DFT results

HSE06@PBE run on LuTa₃O₉ (P2₁/m), -2.25% biaxial strain parallel to (100), zero out-of-plane strain finished: calculated minimum direct band gap = 5.594 eV
PBEsol run on Sr₂TiHfO₆ (P4mm) (remark: doubtful: it includes the strain energy of another functional's geometry) finished: E_f = -3.3 eV/atom